1. NH3 adsorbed on Br-precovered Mo(110) with 6.2 Br atoms per nm², 1.12 nm² surface supercell: rev-vdW-DF2 (remark: this method missed its lab check on clean surfaces) chemisorption or physisorption energy (negative if bound) -1.12 eV, adsorption energy difference from the bare surface (positive if weaker) 0.00 eV
2. amorphous SiO2 with 4.1 F per nm², HfCl4 adsorbed, 1.45 nm² cell: transition-state theory on HSE06-D3(BJ)//r2SCAN+rVV10 (remark: not checked against measurements; one patch of a glass that a learned potential made; the slab has a lower form) molecular desorption activation energy from the local Arrhenius slope at 250 °C 0.63 eV, base-10 logarithm of the rate constant for desorption of the intact molecule in s⁻¹ at 150 °C 8.8, base-10 logarithm of the rate constant for desorption of the intact molecule in s⁻¹ at 250 °C 10.3, base-10 logarithm of the rate constant for desorption of the intact molecule in s⁻¹ at 350 °C 11.3, base-10 logarithm of the rate constant for desorption of the intact molecule in s⁻¹ at 450 °C 11.9
3. hydroxylated (0001) surface of α-Al2O3 at a bridging OH coverage of 15.3 nm⁻², band of the O-H stretch of weakly hydrogen-bonded OH bonded to two Al (the lower in wavenumber of 2 such; one mode per cell) at the reacting site after the step O-H* + MoOCl4 → O-MoOCl3* + HCl, 1.4 nm² supercell: rev-vdW-DF2 (remark: the product may have lower forms) mean internuclear distance r of the bonds taking part in the stretch 0.984 Å
4. low-density amorphous structure of InGaZnO4 at 4.75 grams per cubic centimetre, In atom (bonded to 5 O; 2.80 Å from the defect) at interstitial H (charge -1; as H on metal; nearest metals In at 1.9 Å, In at 2.1 Å, In at 2.8 Å, In at 2.8 Å and Zn at 2.9 Å): HSE06 on r2SCAN geometries (remark: such values missed their lab check, which had only other elements; a learned potential made the glass; the structure isn't a minimum in HSE06; usually not the lowest form at this charge; the sign means little, as η is near 1) indium-115 quadrupolar coupling C_Q 301 MHz
5. monoclinic HfO2 (space group P21/c), hydrogen-fluorine pair (H_i–F_O), net charge +1, electron spin 1/2, host O site with 3 bonds to Hf averaging 2.08 Å, symmetry close to C1: DD-PBE0 on HSE06 geometries (remark: this charge is never the stable one) total spin population on the F atoms 0.00 electrons, total spin population on the H atoms 0.01 electrons, total spin population on the Hf atoms 0.63 electrons, total spin population on the O atoms 0.36 electrons
6. O-precovered Ru(0001) (0.25 ML, hcp sites, 2×2), surface Ru atom (bonded to H, O and 9 Ru; 1.1 Å below the adsorbate-free surface's top heavy atom; one of 2 alike) beside reacted BH3 (split into BH2 (on O and Ru) and H (on Ru)), areal coverage of 0.99 per square nanometer: PBEsol ΔSCF on r2SCAN+rVV10 geometries (remark: its lab check passed, but had no case like this; other products may be lower) BE(Ru 3d5/2) relative to the Fermi edge with single-line experimental calibration 279.97 eV, Ru 3d5/2 binding energy shift relative to the substrate peak -0.02 eV
7. OH-Si(111) (every atop Si site bearing one OH), etch step (*Si)3Si(OH) + HBr(g) → (*Si)3SiBr + H2O(g) (HBr replacing OH), 1.15 nm² supercell: r2SCAN+rVV10 (remark: its k-points omit Γ, so the gap may be too wide) E_HOMO − E_vac of the slab before reaction -4.56 eV, position of the slab's lowest empty level prior to reaction, with the vacuum level set to zero -3.26 eV, highest occupied energy level of the slab relative to vacuum after the reaction step and removal of any gaseous product -4.81 eV, lowest unoccupied orbital energy ε_LUMO of the slab relative to E_vac (post-step, any volatile product removed) -3.51 eV